crystal  symmetry  case  method  E_surf [J m-2]
antifluorite Na2O  -  (111) facet  DFT-r2SCAN  0.42
Ba2SrIrO6  C2/m  (110) surface  DFT-r2SCAN  1.02
MnO  I-4m2, tetragonal  (112) facet  r2SCAN+U  1.12
Cr2P  Pnnm, orthorhombic  (010) facet  DFT-r2SCAN  1.65